Computed values

Q: What does DFT (r2SCAN) give for Ca3Pt4Al4 in I-43m?
A: The E_form is -1.02 eV/atom.

Q: What does DFT (r2SCAN) give for LaO6SbTi in P312, #149?
A: The magnetic moment is 0.00 Bohr magnetons per atom.

Q: What does DFT (r2SCAN) give for Sb2O5 in F-43m?
A: The magnetic moment is 0.00 Bohr magnetons per atom.

Q: What does DFT-PBE give for Ni3Sc2Si3Ti in Amm2, #38?
A: The mean atomic volume is 14.3 Å³ per atom.

Q: What does DFT-PBE give for Ni2O3 (nickelic oxide) in Pbcn, #60?
A: The K0 is 216 GPa.

Task: estimate the r2SCAN+U result for CuF4Mn in Pc, #7.
Answer: largest atomic magnetic moment 4.21 μ_B and magnetisation μ0M 0.67 T

Experimentally, SnWO4 (phase not stated) has a formation enthalpy of -1163 kJ/mol (298 K).
Task: estimate the r2SCAN+U result for SnWO4 in I41md.
Answer: E_form -1.98 eV/atom

Q: What does r2SCAN+rVV10 give for Li2MgSe4Sn in P2/m, #10?
A: The E_form is -1.03 eV/atom.

Task: estimate the r2SCAN+rVV10 result for F2Na in C2/m, #12.
Answer: crystallographic density Dx 2.69 g/cc and cohesive energy per atom 2.98 eV/atom

Task: estimate the r2SCAN+rVV10 result for PdPtTe2 in R3m, #160.
Answer: magnetic moment 0.00 Bohr magnetons per atom

Task: estimate the the learned potential PET-MAD, at its own relaxed structure and not DFT's result for AlIr2La6 in Immm, #71.
Answer: MLIP-relaxed volume 29.39 Å³ per atom, ML-potential formation energy at its own relaxed geometry -0.554 eV/atom and ML-potential energy above competing phases at the potential's own optimised structure 36 meV/atom

Task: estimate the an optimally tuned hybrid with spin-orbit coupling result for Cs2LaIO6 in Fm-3m.
Answer: calculated band-gap energy 4.76 eV

Q: What does r2SCAN+rVV10 give for MgMnS3 in Fddd?
A: The crystallographic density Dx is 3.14 g/cc and the cohesive energy per atom is 3.91 eV/atom.

Task: estimate the DFT (r2SCAN) result for Ca2Re2Si2B in I4/mmm.
Answer: E_form -0.39 eV/atom

Task: estimate the r2SCAN+U result for CuF7FeRb in P2_1, #4.
Answer: crystallographic density Dx 4.04 g/cc and formation energy ΔEcp relative to the most competing phases -11 meV/atom

Task: estimate the DFT (r2SCAN) result for Co2NiBe2 in I4/mmm.
Answer: largest atomic magnetic moment 1.64 μ_B, magnetisation μ0M 0.73 T, absolute value of the spin polarization at EF 52 % and energy advantage of parallel spin alignment over the best alternative arrangement 9 meV per magnetic atom